Calculated properties

| Compound | Symmetry | Case | Functional | Average bond length from Ag to its 14 closest atoms [Å] |
|---|---|---|---|---|
| CoAgPtNiAl4 | Pmmm | 1 + 1 superlattice | PBEsol | 2.835 |